{"compound": "diamond-cubic Ge", "space_group": "Fd-3m", "system": "S on Ge's site next to interstitial O, at the measured lattice, charge +2, Cs symmetry", "method": "GGA-PBEsol", "mean distance from O to 2 Ge neighbours (for the defect's O, 64-site cell, one k-point) [Å]": 1.778, "mean distance from S to 2 Ge neighbours (for the defect's S, 64-site cell, one k-point) [Å]": 2.412}